DFT results

| Compound | Case | Method | Remark | Result |
|---|---|---|---|---|
| the aqueous cleavage of the Si-O bond of Si(OH)3-OH by water (helped by ethylenediamine) | 3 further explicit waters, etchant at 1 mol/L, an alternative to the lowest path found, associative path | ωB97M-V/C-PCM//B3LYP-D4 | this method missed its lab check | Gibbs energy of activation at 25 °C taken as the largest increase from the reactants or any preceding minimum 54.4 kJ/mol |
| the aqueous cleavage of the B-O bond of B(OH)F-OSi(OH)3 (a cluster model of borosilicate glass) by water (helped by H3PO4) | 3 further explicit waters, etchant at 1 mol/L, associative path | ωB97M-V/SMD//B3LYP-D4 | this method missed its lab check; rough, as its top isn't a saddle | Gibbs free energy barrier at 25 °C (largest rise from the reactants or any preceding minimum, including off-path minima) 46.9 kJ/mol; log10 of the reaction rate per bond in 1/s from the Eyring equation at 25 °C with 1 M etchant 4.6; log_10 of the per-bond second-order Eyring rate constant (M⁻¹ s⁻¹) at 25 °C in the dilute limit 6.3 |
| the aqueous cleavage of the Ge-Si bond of GeH2F-SiH3 (a cluster model of SiGe) by water | 3 further explicit waters, in pure water, direct path with no adduct | LC-ωPBE-D3(BJ)/SMD//B3LYP-D4 | this method missed its lab check; ωB97M-V's barriers for Ge and SiGe are far above those from measured etch rates | Gibbs energy of activation at 25 °C taken as the largest increase from the reactants or any preceding minimum 171.5 kJ/mol; log10 of the Eyring rate constant per bond (s⁻¹) in pure water at 25 °C -17.2 |
| cleavage of the Si–O bond of SiF3-OH by H3PO4 in the presence of H3O⁺ in water | associative reaction path, 1 M etchant as a preformed complex, 3 added explicit waters | ωB97M-V/C-PCM//B3LYP-D4 | this method missed its lab check | Gibbs energy of activation at 25 °C taken as the largest increase from the reactants or any preceding minimum 75.3 kJ/mol; base-10 logarithm of the per-bond Eyring rate in s⁻¹ at 25 °C and a pre-associated etchant concentration of 1 mol L⁻¹ -0.4 |
| aqueous Si–N bond breaking in SiF3–N(SiH3)2 (model cluster for silicon nitride) by HOAc | 3 additional explicit waters, etchant concentration 1 mol/L, associative mechanism, alternative to the lowest-energy path located | LC-ωPBE-D3(BJ)/SMD//B3LYP-D4 | this method missed its lab check; rough, as a constrained structure stands in for a saddle; ωB97M-V's Si-N barriers are far below those from measured etch rates | Gibbs energy of activation at 25 °C taken as the largest increase from the reactants or any preceding minimum 40.4 kJ/mol |